First-principles data

We ran r2SCAN+rVV10 with HSE06 band edges on a WS₂/ZrS₂ van der Waals heterostructure and found that its conduction-band edge of the top layer above that of the bottom layer is 1.19 eV.
When the (101) surface of ScRh4Si2 (Pnma) is calculated with r2SCAN, the specific surface energy is 2.20 J m⁻².
We ran a dielectric-dependent hybrid+SOC on β-Al0.75In0.25GaO3/β-Al1.5Ga0.5O3 on β-Al0.5Ga1.5O3(001) and found that its conduction-band edge of the second layer above that of the first layer is 0.907 eV, its calculated bandgap of the first layer is 5.58 eV and its calculated bandgap of the second layer is 6.75 eV.
When a (301) slab of Zr₃P (I-4) is calculated with r2SCAN, the specific surface energy is 1.86 J m⁻².
When RuO₂(110) with an IrO₂(110) overlayer is calculated with r2SCAN+rVV10, the separation work is 3.81 J m⁻², the shortest film–substrate distance is 1.93 Å and the contact potential difference Φ(film) − Φ(substrate) is 0.545 eV.
When the Be₃Hf/amorphous ZrO₂ interface is calculated with r2SCAN (remark: a learned potential made the glass), the Φ_m of the separated electrode is 3.83 eV and the unrelaxed work of adhesion is 3.94 J m⁻².
When SrO(100) with an Y₂C₃(100) overlayer is calculated with r2SCAN+rVV10, the shortest film–substrate distance is 2.20 Å and the interface dipole potential step ΔV is 2.10 eV.
When ZnIn₂SnN₄ (Pmn2₁) is calculated with r2SCAN, the bulk modulus B_0 is 145 GPa.